PBEsol run on (11-20)-oriented AlBAs2 surface (No. 160), 7.4 Å thick finished: VBM depth below vacuum = 5.13 eV